amorphous In2O3, O atom (bonded to 4 In; 2.43 Å from the defect) at an O vacancy (charge +2; the missing O was bonded to 3 In; nearest metals In at 2.3 Å, In at 2.3 Å, In at 2.6 Å, In at 3.0 Å and In at 3.5 Å)
functional: r²SCAN
remark: not checked against measurements; a learned potential made the glass; includes a lasting rearrangement of the glass; without the cell's charged background, about 0.2 eV higher per unit of positive charge; with the core hole its sign may differ
initial-state oxygen 1s core-electron binding energy minus its mean value in the film without defects: 0.56 eV
change in the atom's initial-state O 1s binding energy on introducing the defect: 0.29 eV

amorphous GaZnO_x (Ga/Zn = 1/2), O atom (bonded to 4 Zn; 2.66 Å from the defect) at interstitial H (charge -1; as H on metal; nearest metals Zn at 1.7 Å, Zn at 1.8 Å, Zn at 1.9 Å, Zn at 2.6 Å and Zn at 3.3 Å)
functional: r²SCAN
remark: not checked against measurements; a learned potential made the glass; usually not the lowest form at this charge; without the cell's charged background, about 0.2 eV higher per unit of positive charge; with the core hole its sign may differ
initial-state oxygen 1s core-electron binding energy minus its mean value in the film without defects: 0.21 eV
change in the atom's initial-state O 1s binding energy on introducing the defect: -0.23 eV

amorphous phase of In-Ga-Zn-O with 10:1:1 cation stoichiometry, O atom (bonded to 3 In; 1.79 Å from the defect) at interstitial H (charge +1; as a hydroxyl; nearest metals In at 2.4 Å, In at 2.6 Å, In at 2.7 Å, In at 2.8 Å and In at 3.1 Å)
functional: r²SCAN
remark: not checked against measurements; a learned potential made the glass; without the cell's charged background, about 0.2 eV higher per unit of positive charge; with the core hole its sign may differ
initial-state oxygen 1s core-electron binding energy minus its mean value in the film without defects: -0.23 eV
change in the atom's initial-state O 1s binding energy on introducing the defect: 0.17 eV

amorphous phase of In-Ga-Zn-O with 5:1:3 cation stoichiometry, O vacancy holding two H (charge 0)
functional: r²SCAN
remark: not checked against measurements; a learned potential made the glass; with the core hole its sign may differ; some sites include a lasting rearrangement of the glass
initial-state O 1s BE shift (avg. over O within 4 Å of the defect vs. same atoms without it, avg. of 6 sites): 0.01 eV
defect-induced change in the average initial-state 1s binding energy of the same oxygen atoms within 4 Å of the defect (minimum across 6 sites): -0.12 eV
initial-state O 1s binding energy shift (averaged over O atoms within 4 Å of the defect, relative to the same atoms in the defect-free structure, maximum of 6 sites): 0.19 eV
site-to-site 1σ variation in the initial-state O 1s CLS for 6 sites, each an average over O within 4 Å of the defect, relative to the same atoms without the defect: 0.12 eV

amorphous In-Ga oxide (In:Ga = 1:5), O atom (bonded to 1 In and 3 Ga; to 3 Ga without the defect; 3.33 Å from the defect) at an O vacancy (charge +2; the missing O was bonded to 3 Ga; nearest metals Ga at 1.8 Å, Ga at 2.3 Å, Ga at 2.4 Å, Ga at 2.5 Å and In at 3.5 Å)
functional: r²SCAN
remark: not checked against measurements; a learned potential made the glass; without the cell's charged background, about 0.2 eV higher per unit of positive charge; with the core hole its sign may differ
initial-state oxygen 1s core-electron binding energy minus its mean value in the film without defects: 0.12 eV
change in the atom's initial-state O 1s binding energy on introducing the defect: 0.28 eV

amorphous GaZnO_x (Ga/Zn = 1/5), O atom (bonded to 4 Zn; 3.24 Å from the defect) at an O vacancy (charge +2; the missing O was bonded to 1 Ga and 3 Zn; nearest metals Zn at 2.2 Å, Zn at 2.4 Å, Zn at 2.8 Å, Ga at 2.9 Å and Ga at 3.1 Å)
functional: r²SCAN
remark: not checked against measurements; a learned potential made the glass; includes a lasting rearrangement of the glass; without the cell's charged background, about 0.2 eV higher per unit of positive charge; with the core hole its sign may differ
initial-state oxygen 1s core-electron binding energy minus its mean value in the film without defects: -0.14 eV
change in the atom's initial-state O 1s binding energy on introducing the defect: -0.03 eV

amorphous phase of In-Ga-Zn-O with 3:2:1 cation stoichiometry, O atom (neighbours Ga at 1.82 Å (which has 4 O), In at 2.09 Å (6 O), In at 2.14 Å (6 O)), defect-free, melt-quenched sample 4
functional: r²SCAN
remark: not checked against measurements; a learned potential made the glass
initial-state oxygen 1s core-electron binding energy minus its mean value in the film without defects: -0.63 eV

amorphous GaZnO_x (Ga/Zn = 5/1), O atom (bonded to 2 Ga and 1 Zn; 3.33 Å from the defect) at an O vacancy (charge +2; the missing O was bonded to 3 Ga and 1 Zn; nearest metals Zn at 2.3 Å, Ga at 2.4 Å, Ga at 2.5 Å, Ga at 2.6 Å and Ga at 3.2 Å)
functional: r²SCAN
remark: not checked against measurements; a learned potential made the glass; includes a lasting rearrangement of the glass; without the cell's charged background, about 0.2 eV higher per unit of positive charge; with the core hole its sign may differ
initial-state oxygen 1s core-electron binding energy minus its mean value in the film without defects: 0.31 eV
change in the atom's initial-state O 1s binding energy on introducing the defect: -0.05 eV